Simulation summary

RPBE//rev-vdW-DF2 predicts that the reaction TiI4(g) + 2 SiHCl3(g) + 4 H2(g) → TiSi2(s) + 6 HCl(g) + 4 HI(g) (remark: this method missed its lab check, putting depositions too far uphill) has a ΔE_el for the reaction of 7.08 eV, a reaction Gibbs energy at 200 °C with all gaseous species at partial pressures of 1 bar of 4.94 eV, a reaction Gibbs energy at 300 °C with all gaseous species at partial pressures of 1 bar of 4.53 eV and a reaction Gibbs energy at 400 °C with all gaseous species at partial pressures of 1 bar of 4.11 eV.
harmonic transition-state theory on optB88-vdW//rev-vdW-DF2 gives the dissociation of adsorbed H2O into OH* and H* on Ru(0001) bearing 2.9 trimethylenemethane per nm² (1.02 nm² cell, tmm: trimethylenemethane) (remark: the same calculation in rev-vdW-DF2 missed its lab check on clean surfaces' barriers) a lg(k_fwd/s⁻¹) at 200 °C of 4.5, a lg(k_fwd/s⁻¹) at 300 °C of 5.4, a lg(k_fwd/s⁻¹) at 400 °C of 6.1, a log10 of the reverse rate constant in s⁻¹ at 300 °C, per site at unit coverages of 4.0 and a log10 of the reactive sticking probability at 300 °C, assuming no blocking by the layer of -6.1.
r²SCAN predicts that cleavage on the (100) plane of BaSnO3 in Pm-3m (cubic perovskite structure, cut between atomic planes 2.07 Å apart, with Ba and O outermost on one side and Sn and O on the other) (remark: on a k-mesh that may miss the band edges) has a theoretical E_g with the two halves rigidly pulled apart by 1.05 Å of 0.23 eV, a theoretical E_g with the two halves rigidly pulled apart by 1.4 Å of 0.00 eV, a theoretical E_g with the two halves rigidly pulled apart by 1.9 Å of 0.00 eV, a theoretical E_g with the two halves rigidly pulled apart by 2.6 Å of 0.00 eV and a theoretical E_g with the two halves rigidly pulled apart by 3.6 Å of 0.00 eV.
DLPNO-CCSD(T)/CBS//B3LYP-D4 plus ωB97M-V/SMD solvation gives the aqueous cleavage of the Si-B bond of SiH2(OH)-BH3⁻ (a cluster model of boron-doped silicon) by F⁻ with NH4⁺ (3 additional explicit water molecules, 1 M preassociated etchant, direct pathway without adduct formation) (remark: this method missed its lab check) a Gibbs free energy of the product complex relative to the separated reactants at 25 °C of -66.9 kJ/mol.
r²SCAN predicts that Ag at a substitutional site in cubic diamond (carbon) (N↑ − N↓ equivalent to 2 μB at q = +1 and 3 μB at q = 0) (remark: the spin is unsure; this method missed its lab check) has a trap level E_t − E_v (+/0) of 1.08 eV and a trap depth E_c − E_t (+/0) of 3.28 eV.
r2SCAN+rVV10 predicts that a free-standing 4-cation-layer film of hexagonal P-3m1 La2O3 with (0001) faces (Miller-indexed on a 3.9 × 3.9 × 6.1 Å cell, 2×2 surface supercell, 1 × (1 O → 2 Cl) on each face per 53 Å² cell) (remark: not checked against measurements; the film left that phase as it relaxed, and what it became depends on the search) has a deviation of the cation interplanar spacing d_1,2 from its bulk value (planes indexed from the surface, averaged over the two film surfaces) of -1.2 % and a deviation of the cation interplanar spacing d_2,3 from its bulk value (planes indexed from the surface, averaged over the two film surfaces) of 5.0 %.
HISS predicts that V_O defect in the interface region of a-La2O3 on a-SiO2 (2.2 Å deep in the a-La2O3 layer measured from interface 2, bonded to 4 La) (remark: one site in one model; the glass itself may hold the carrier; a nearby site is lower; a lower state of another sort isn't counted; the same calculation in HSE06 missed its lab check) has a thermodynamic charge-state transition energy (+1/0) measured from the valence band top of amorphous La2O3 of 4.43 eV.
r2SCAN+rVV10 predicts that one N2 molecule in amorphous-phase HfAl2O5 (most favorable site in one cell, center to nearest glass atom 2.12 Å before insertion, shortest contact after insertion 2.40 Å for N–O, no thermal motion) (remark: a learned potential made the glass; for the intact gas, which may also react with the glass) has an overall charge on the molecule by Bader partitioning of -0.10 e, a bond distance within the molecule of 1.113 Å, a largest atomic displacement u_max (glass atoms only) of 0.50 Å and a glass strain energy of 0.45 eV.
LAK on r2SCAN+rVV10 geometries gives 2H-WS2 (P63/mmc) with Ru on 4.17% of the W sites (7.7×10²⁰ cm⁻³) (bulk layered crystal, periodic array of neutral dopants, at the undoped r2SCAN+rVV10 lattice, site symmetry mm2, no spin-orbit coupling) (remark: not checked against measurements; another form is close in energy, and other methods may prefer it) an energy of the conduction valley at 0.25 of the way from K to H relative to the band edge in the undoped host of 0.164 eV and a doping-induced change in the energy of the conduction valley at 0.25 of the way along K→H relative to the CBM of -0.048 eV.
r²SCAN predicts that an O atom (bonded to 1 Ga and 2 Zn; 3.23 Å from the defect) at interstitial H (charge +1; as a hydroxyl; nearest metals Ga at 2.4 Å, Ga at 2.5 Å, Ga at 2.6 Å, Zn at 2.9 Å and Zn at 3.1 Å) in amorphous Ga-Zn-O with Ga:Zn = 1:1 (remark: such values missed their lab check; a learned potential made the glass; includes a lasting rearrangement of the glass) has a NQCC C_Q for ¹⁷O of 4.98 MHz and an electric field gradient asymmetry parameter of 0.58.
harmonic transition-state theory on r2SCAN+rVV10//rev-vdW-DF2 predicts that *MoCl4 → *MoCl3 + *Cl on CO*-precovered Mo(110), 10.7 CO* nm⁻² (lateral cell area: 1.12 nm²) (remark: the same calculation in rev-vdW-DF2 missed its lab check on clean surfaces' barriers; it may split as it lands; a ligand has nearly left the adsorbed molecule; the saddle has no imaginary mode on a rigid slab; may be too fast, as any rise to the separated fragments isn't counted) has a lg(k_fwd/s⁻¹) at 200 °C of 13.0, a lg(k_fwd/s⁻¹) at 300 °C of 13.1 and a lg(k_fwd/s⁻¹) at 400 °C of 13.1.
PBEsol ΔSCF on HSE06 geometries predicts that an O atom (bonded to 3 In at 2.04 to 2.30 Å; 3.7 Å from the defect's centre; 4.1 Å into the amorphous In2O3 from the interface) at an O vacancy with 2 N in place of 2 O beside it (charge +3; spin moment 1 μB; 1.0 Å into the amorphous In2O3 from the interface) in a stack of amorphous HfO2 on amorphous In2O3 (remark: atoms' shifts narrowly missed their lab check; one small model of the interface; the mean of any spin-split line; includes a wider rearrangement of the stack; an unsure alignment; atoms move off their sites; the defect has rebonded away from its first site) has an O 1s BE shift (reference: mean peak position inside the amorphous In2O3, defect absent) of 0.19 eV.